argon segregated at the Mo(110)∥TiN(001) coincidence interface, one solute atom per 0.84 nm², matched at 12:10 surface cells, rotated by 26.2°, TiN strained by -1.9% and -4.1%; RPBE (remark: not checked against measurements; an idealized interface, with no sites tried inside the TiN); segregation energy at the most stable site, relative to a substitutional site in bulk Mo (negative = favorable segregation): -3.27 eV